First-principles data

Sc4MgRu5 (P4/mmm) / r²SCAN / enthalpy of formation -0.4 eV/atom
CaY$_{4}$Te$_{5}$ (I4/m) / r²SCAN+rVV10 / enthalpy of formation -1.6 eV/atom
C$_{10}$H$_{6}$Cl$_{4}$GaNSe$_{2}$ (P$\bar{1}$) / r²SCAN+rVV10 / enthalpy of formation -0.2 eV/atom
Y$_{3}$Ga$_{8}$Al$_{3}$ (Immm) / r²SCAN / enthalpy of formation -0.5 eV/atom
Hf4Fe3Cu (P4/mmm) / r²SCAN / enthalpy of formation -0.1 eV/atom
Ag$_{2}$SnSe$_{3}$ (Cmc2$_{1}$) / r²SCAN+rVV10 / enthalpy of formation -0.3 eV/atom
C$_{10}$H$_{18}$O$_{7}$ (P2$_{1}$) / r²SCAN+rVV10 / enthalpy of formation -0.5 eV/atom
KLi$_{2}$CeSb$_{2}$ (P$\bar{3}$m1) / r²SCAN+rVV10 / enthalpy of formation -0.9 eV/atom